wurtzite cadmium(II) sulfide [#186]; GGA-PBEsol; cell parameter a 4.133 angstrom; unit cell dimension c 6.724 angstrom; mass density 4.824 g cm⁻³; mean nearest-neighbour (NN) spacing 2.526 angstrom; S–neighbour distance averaged over the 4 closest atoms 2.528 angstrom; vs experimental value: a = 4.14 Å, density 4.82 g/cm³ (greenockite, hexagonal)